DFT results

bixbyite In2O3, N_O–Ga_In, C1 geometry, q = 0 by r²SCAN => d(N–Ga) at the defect 2.008 Å, net spin magnetic moment 1 Bohr magnetons